Formula; Symmetry; Case; Method; Remark; Result
AlBN2; P-4m2; (100) facet, 12.6 Å thin film; HSE12s; -; electron affinity χ 2.8 eV
ZrHfB4; P6/mmm; (11-20) facet, 9.4 Å thin film; HSE06; -; N(E) within ~0.2 eV of E_F 0.335 states/eV per atom
CoFe4Ge2; R-3m; neutral cobalt-on-iron antisite (Co_Fe) (next to 3 Co, 7 Fe and 4 Ge), cell size N_atoms = 28; HSE06; -; largest local spin magnetic moment μ_spin 3.035 Bohr magnetons
MoPt2Ag; P4/mmm; (110) surface, 3.9 Å film; HSE06; doubtful; N(E) within ~0.2 eV of E_F 0.652 states/eV per atom
Al6Cu3Sr2; P-62m; (10-10) facet, 13.4 Å thin film; PET-MAD-S 1.6 (machine-learned potential); -; surface energy σ 1.0 J m⁻²
Zn3STe2; Imm2; -; WC; doubtful; directional harmonic mean hole mass ⟨1/m_h*⟩⁻¹ 0.217 m₀
Al2NiSr; Cmcm; (001) facet, 10.7 Å thin film; r2SCAN; -; surface energy σ 1.2 J m⁻²
CuC4N2H4Cl2; -; sheet; TASK; -; electron affinity χ 4.7 eV
trilithium niobate (Li3NbO4); Pmn2_1; -; mBEEF; doubtful; directional harmonic mean hole mass ⟨1/m_h*⟩⁻¹ 3.390 m₀
Ba2GaSnAs; P21/m; -; HSE12s+SOC; -; calculated minimum vertical band gap 0.550 eV
Zn3Pd; I4/mmm; (100) facet, 9.4 Å thin film; r2SCAN; -; surface energy σ 1.3 J m⁻²
Cs2In2As2O; C2/m; -; HSE12; -; calculated electronic band gap 1.9 eV
KMnCl3; P4/mbm; -; r2SCAN; not the ground state; average volume per atom 25 Å3/atom
Ni3PtY2Si4; P-4m2; neutral vacancy on the yttrium sublattice (V_Y), cell size N_atoms = 30; SG4; -; N(E) within ~0.4 eV of E_F 0.496 states/eV per atom
Ba2IrPtGe; P4/nmm; neutral Ir vacancy, 30-atom cell; TM; -; N(E) within ~0.4 eV of E_F 0.453 states/eV per atom
Ti6BP2; P-62m; -; HSE06; -; N(E) within ~0.4 eV of E_F 0.282 states/eV per atom
MgHgSe2; I-42d; -; r2SCAN; -; "elastic stiffness constant C44 22.49 GPa; isotropic Poisson ratio (VRH) 0.360; longitudinal wave speed c_L in a polycrystal 3.503 km s⁻¹; v_t (polycrystal) 1.640 km s⁻¹; Debye temperature from elastic wave velocities 181.1 K"
Cu2Pd3; P4/mmm; (101) facet, 10.8 Å thin film; PBEsol; -; vacuum work function 5.0 eV
Cs2SrZn2Se4; C2/m; (010) surface, 8.4 Å film; HSE06; -; calculated electronic band gap 2.2 eV
Al3CuAg; P-3m1; substitutional indium on the silver site (In_Ag), 1 of 8 replaced; r2SCAN; -; "lattice parameter along the a axis 4.222 Å; c-axis length 10.66 Å; average bond length at the dopant site (11 nearest neighbors) 2.923 Å; relative change in mean atomic volume 2.215 %"
BiSbSSeTe; Pm; -; PET-OMat-S+D3(BJ) (machine-learned potential); -; average volume per atom 29 Å3/atom
Mg2Cd3Zn3S8; Pm; neutral Zn-on-Cd antisite (site 1 of 3), 32-atom cell, from the pure elements; PET-MAD-S 1.6 (machine-learned potential); -; E_f -0.3 eV
MoWNb; I4mm; (110) facet, 11.2 Å thin film; HSE06; doubtful; N(E) within ~0.2 eV of E_F 0.530 states/eV per atom
In3Sc2YN6; Pmm2; -; LDA; -; "calculated widest band gap in the vicinity of the Fermi level 1.227 eV; calculated energy gap between occupied and unoccupied states 1.227 eV"